Computed values

1. InP, S incorporated on the P sublattice complexed with a P vacancy, charge +1, spin 1/2, about C1 symmetry, nucleus: In with 3 P at 2.56 to 2.60 Å and 1 In at 3.22 Å, with the most spin: r2SCAN on HSE06 geometries (remark: this charge is never the stable one; the isotropic part lacks core polarization; in a test radical the isotropic part was over 25% off the all-electron value) A_iso(¹¹⁵In) 1888 MHz, b(¹¹⁵In) (A∥ = a + 2b) 89.0 MHz